DFT results

1. CaMg2Sb2 (P-3m1), +1.2% uniaxial strain along [1-100]: DFT (PBE) (remark: without LO-TO splitting) ω_max(Γ) 239 cm^-1
2. ordered LiTa0.5Nb0.5O3 (C2), uniaxial [001] strain of +3%: DFT (PBEsol) cell parameter a 5.052 angstrom, lattice constant b 9.583 angstrom, cell parameter along the c axis 5.193 angstrom, density 5.190 g/cm³, avg. NN distance r_NN 1.976 angstrom, shortest O–neighbor distance in the first coordination shell 1.954 angstrom
3. rock-salt HfN (Fm-3m): DFT-LDA elastic stiffness constant C44 128.2 GPa, ν_H 0.259, longitudinal wave speed c_L in a polycrystal 6.176 km/s, isotropic aggregate V_S 3.521 km/s, θ_D from elastic constants 521.5 K [lab value: C44 = 150 GPa (rock salt), Poisson's ratio = 0.25 (cubic), Debye temperature = 421 K (B1, calorimetric, computed per mole of metal atoms, not per mole of all atoms, low-temperature specific heat)]
4. ordered GaAs0.75Sb0.25 (Cm), biaxial ε_∥ = +0.5%, (001) plane: DFT (PBEsol) cell parameter a 13.61 angstrom, lattice constant b 4.109 angstrom, cell parameter along the c axis 7.056 angstrom, density 5.352 g/cm³, avg. NN distance r_NN 2.474 angstrom, shortest As–neighbor distance in the first coordination shell 2.433 angstrom